Q: What does harmonic transition-state theory on rev-vdW-DF2 give for the decomposition of adsorbed CH2CHCHC to adsorbed CHCHCHC and adsorbed H on the silicon-terminated (10-11) face of hexagonal MoSi2 (remark: this method missed its lab check on barriers; the barrier may be too low, as DFT didn't follow the whole path)?
A: The log10 of the forward rate constant in s⁻¹ at 200 °C is 4.9, the log10 of the forward rate constant in s⁻¹ at 300 °C is 6.3, the log10 of the forward rate constant in s⁻¹ at 400 °C is 7.3 and the log10 of the reverse rate constant in s⁻¹ at 300 °C, per site at unit coverages is 4.1.

Task: estimate the harmonic transition-state theory on RPBE//rev-vdW-DF2 result for the reaction MoO2Br2* → MoOBr2* + O* on Mo(110) precovered with 14.3 Zn per nm² (1.12 nm² cell) (remark: DFT didn't follow the whole path; may be too fast, as any rise to the separated fragments isn't counted).
Answer: log10 of the forward rate constant in s⁻¹ at 200 °C -0.8, log10 of the forward rate constant in s⁻¹ at 300 °C 1.5, log10 of the forward rate constant in s⁻¹ at 400 °C 3.2 and log10 γ at 300 °C, γ = reaction probability per gas-surface collision -16.7

Q: What does hybrid DFT (HSE06) give for a Ba dopant on a Hf site in baddeleyite-type hafnium oxide (μ_tot(q = 0) = 0 μB, μ_tot(q = -1) = 1 μB) (remark: one charge is never the lowest (negative U); the host also self-traps holes; from an extrapolated curve; such barriers missed their lab check, and real ones can be far lower)?
A: The Marcus barrier for hole capture in charge state -1 is 0.19 eV.

Task: estimate the PBEsol on r2SCAN geometries result for the coherent twin boundary on (111) in C [Fd-3m] (under 3% tensile strain along the plane's normal, counting the work against that constant stress) (remark: not checked against measurements).
Answer: planar fault energy 12.3 mJ/m²